Calculated properties

| Compound | Space group | Case | Method | Remark | Result |
|---|---|---|---|---|---|
| defect chalcopyrite CdGa2Se4 | #82 | neutral Cd vacancy defect, 35-atom supercell, elemental reference states | BLYP | doubtful: it includes the strain energy of another functional's geometry | defect formation energy 2.33 eV |
| BaSrSbVO6 | #6 | - | DFT (PBE) | - | average DOS within approximately ±0.4 eV of the Fermi level 0.139 states/eV per atom; spin polarization around the Fermi energy 56.99 %; largest single-site spin moment (m_max) 0.652 μ_B |